Computed values

Cu2NiO6Te (space group #24) by r²SCAN+U → energy above hull 15 meV/atom, density 6.24 g/cm³, formation energy with spin-orbit coupling -1.048 eV/atom